DFT results

Formula, Symmetry, System, Method, Remark, Computed band gap Eg [eV]
InBi2Se4, R-3m, "sheet, 2 layers", HSE06+D3(BJ), -, 0.00
(101)-oriented Y4Sc3 surface, I4/mmm, 10.2 Å thin film, PBEsol, -, 0.00
Hf2Ta3VC6, C2/m, -, r2SCAN+SOC, -, 0.00
(100)-oriented EuCuGa3 surface, I4mm, 6.3 Å thin film, r2SCAN, not the ground state, 0.00
PbGe2F6, C2/m, -, PBEsol, -, 3.23
(100)-oriented NpAsS surface, P4/nmm, 3.8 Å thin film, HSE06, doubtful, 0.39
Pd3AuSn, -, "(001)-oriented film, about 9 Å thick, orientation given in the ordered crystal's axes, with indium in place of the outermost tin", HSE06, -, 0.00
CaSn2Te3, P-3m1, "(11-20) surface, 8.9 Å film", HISS, -, 1.73
dimolybdenum carbide (Mo2C), -, "(11-20)-oriented film, about 10 Å thick, with tungsten in place of the outermost molybdenum", HSE06, -, 0.00
(11-20)-oriented V2AlN surface, P6_3/mmc, 4.3 Å thin film, r2SCAN+D3(BJ), -, 0.00
WPtNi2, I-4m2, -, vdW-DF-C09, -, 0.00
VPd2Cu, Cmmm, -, LDA, -, 0.00
BiSbTe3, R3m, "sheet, 2 layers", r2SCAN+D3(BJ), -, 0.72
Cu7Zn2Ga2, Imm2, -, MS-B86bl, -, 0.00
(001)-oriented BaNiGa2 surface, Cmcm, 10.6 Å thin film, r2SCAN, -, 0.00
(100)-oriented Sc2ZrAl5 surface, I4/mmm, 8.2 Å thin film, r2SCAN, -, 0.00